DFT results

r²SCAN on r²SCAN+rVV10 geometries run on bare β-Ga2O3(010), surface Ga atom (bonded to 3 O, and to N of the adsorbate; level with the adsorbate-free surface's top heavy atom) beside the adsorbed product of the step NH3 → NH2* + H* (NH3 dissociates at a bond to H), coverage 0.73 per nm² (remark: the surface is metastable, as it has a lower form; the product may have lower forms) finished: Bader charge of Ga (ground state) = 1.84 e, Bader charge of Ga (with the core hole, counting its charge) = 2.23 e
r²SCAN on r²SCAN+rVV10 geometries run on bare GaN (10-10) substrate, surface Ga atom (bonded to 3 N, and to F of the adsorbate; 0.2 Å above the adsorbate-free surface's top heavy atom; one of 3 alike) beside reacted NF3 (split into N2 (with N from the slab, on Ga) and 3 × F (on Ga)), adsorbate coverage of 1.01 per nm² (remark: other products may be lower) finished: Bader charge of Ga (ground state) = 1.78 e, Bader charge of Ga (with the core hole, counting its charge) = 2.10 e, range of the initial-state Ga 2p3/2 shifts over the like atoms (highest less lowest) = 0.11 eV
DFT-r2SCAN run on monoclinic O2Zr (P21/c), pair made of Ga substituting for Zr and Ti substituting for Zr, charge -1, atom: Ga with 6 O at 1.93 to 2.47 Å, part of the defect finished: Bader charge of Ga (ground state) = 1.98 e
DFT-r2SCAN run on zinc-blende AsGa (F-43m), Ir at an interstitial site, charge -1, atom: Ga with 1 Ir at 2.38 Å and 4 As at 2.38 to 2.79 Å, 2.4 Å from the defect finished: Bader charge of Ga (ground state) = 0.65 e, change in the Bader charge of Ga (from the perfect crystal) = -0.02 e
DFT-r2SCAN run on substitutional Ga on the W site in amorphous Ni55W45, mean value over the sites sampled (remark: a learned potential made the glass) finished: Bader charge of Ga = 0.07 e, Bader volume of Ga = 12.7 Å³, magnetic moment of Ga = 0 μB, distance from Ga to its nearest atom = 2.39 Å
DFT-r2SCAN run on bixbyite In2O3, pair made of Ga substituting for In and N substituting for O, charge +1, on the In site with 6 O at 2.13 to 2.23 Å, atom: Ga with 1 N at 1.92 Å and 5 O at 1.96 to 2.36 Å, part of the defect finished: Bader charge of Ga (ground state) = 1.87 e
DFT-r2SCAN run on intermetallic PtAl2 (Fm-3m), Ga substituting for Al finished: Bader charge of Ga = 0.54 e, magnetic moment of Ga = 0 μB, relaxation volume = 0.2 Å³, shortest Ga-Pt distance = 2.58 Å, shortest Ga-Al distance = 2.95 Å
DFT-r2SCAN run on Ru2Al3 (I4/mmm), Ga migration by the vacancy mechanism, on Al's site, paired with a vacancy of Al finished: Bader charge of Ga (in the lowest state) = 0.33 e, magnetic moment of Ga (in the lowest state) = 0 μB, relaxation volume (in the lowest state) = -6.1 Å³, shortest Ga-Ru distance (in the lowest state) = 2.59 Å, shortest Ga-Al distance (in the lowest state) = 2.83 Å